Computed values

With r²SCAN, we obtain for substitutional Zn on the Bi site (Zn_Bi) in tetragonal Bi2O2Se (I4/mmm, tetragonal) (1 in 10) (remark: doubtful) a net spin moment of the cell of 1 μB.
With GGA-PBEsol, we obtain for a neutral Zn vacancy (site 3 of 4) in Mg3Zn4S7 (Cm) (42-atom cell) (remark: doubtful: the moment doesn't fit the electron count, so bands are partly filled on this k-mesh) a net spin moment of the cell of 1.252 μB and a largest spin moment on one atom of 0.170 μB.